First-principles data

[HISS] H2P2ZrO6 [P-3], sheet, 2 layers: ionization potential = 8.57 eV
[HISS] ordered In0.75Ga0.25Se0.75S0.25 [Pmc21], sheet, 1 layer (remark: doubtful): ionization potential = 6.84 eV
[DFT-PBEsol] ordered In0.75Ga0.25Te0.125Se0.875, Cd_In (site 3 of 6) in a sheet, 1 in 12: ionization potential = 5.63 eV
[DFT-PBEsol] perovskite YRuO3(100), 5.8 Å film (remark: doubtful): ionization potential = 4.36 eV